DFT results

Task: estimate the PBEsol result for Ge substituting for C (Ge_C) in Mn2ZnC in R-3m (substituted fraction x = 1/7).
Answer: density of states within about 0.4 eV of the Fermi level 0.649 states/eV per atom, spin polarisation near the Fermi level -4.81 % and largest spin moment on one atom 2.048 μB

Q: What does PBEsol give for In4AsSb3(010) in C2/m (slab thickness = 6.2 Å) (remark: doubtful)?
A: The density of states within about 0.2 eV of the Fermi level is 0.561 states/eV per atom.

Q: What does HSE06 give for Ag2CuTaTe4 in P-42m?
A: The formation energy is -0.37 eV per atom.

Q: What does MACE-MPA-0 (machine-learned potential) give for LuPdAl in P-62m (remark: doubtful: it relaxed to a cell whose proportions differ from the given one's by over 8%)?
A: The formation energy is -0.90 eV per atom.

Q: What does PBEsol give for the (11-20) surface of NaTl2CrCl6 in P-3m1 (10.3 Å film)?
A: The electron affinity is 4.40 eV.

Task: estimate the HSE06 result for Pb substituting for Ag (Pb_Ag) in AgTl2AsSe4 in P1 (substituted fraction x = 1/4) (remark: doubtful: the run may have ended in a false, metastable or unconverged electronic or spin state).
Answer: theoretical widest gap near the Fermi level 0.647 eV

Task: estimate the rVV10 result for Bi2SSeI2 in Pm.
Answer: lowest optical phonon at the zone centre (negative if imaginary) 38.68 cm⁻¹

Task: estimate the r2SCAN result for CoCuAl2(110) in Fm-3m (slab thickness = 8.2 Å).
Answer: mean distance to the nearest neighbour 2.447 Å, distance between the film's outermost nuclei 6.277 Å and shortest distance between two atoms 2.384 Å

Q: What does r2SCAN give for Tc substituting for Mn (Tc_Mn) in a sheet of Mn2CoO6 (substituted fraction x = 1/8) (remark: doubtful)?
A: The substitution energy is 1.29 eV.

Task: estimate the rVV10 result for Ta substituting for W (site 2 of 3) in W3Se2Te4 in P3m1 (1 in 12) (remark: doubtful).
Answer: net spin moment of the cell 0.119 μB and largest spin moment on one atom 0.018 μB

Task: estimate the r2SCAN+SOC result for Ti3AsSe3(11-20) in P63/m (slab thickness = 9.8 Å) (remark: doubtful: it includes the strain energy of another functional's geometry).
Answer: surface energy 0.98 J/m²

Task: estimate the PBEsol result for a neutral Cs vacancy defect (Vac_Cs) (site 1 of 2) in Cs3As2Cl9 in P-3m1 (28-atom supercell, elemental reference states).
Answer: formation energy 4.71 eV